{"formula": "ordered Zn0.2Cd0.8Se", "sg": "I-4", "xc": "MN12-SX", "onset of strong absorption (10 per μm) [eV]": 3.031, "reflectance at 589 nm [%]": 20.76, "refractive index at 589 nm": 2.655, "extinction coefficient at 589 nm": 0.207, "refractive index at 193 nm": 2.062, "extinction coefficient at 193 nm": 1.988}
{"formula": "intermetallic PtAg (10-11)", "sg": "P-3m1", "case": "slab thickness = 9.3 Å", "xc": "r²SCAN+SOC", "density of states within about 0.2 eV of the Fermi level [states/eV per atom]": 0.745}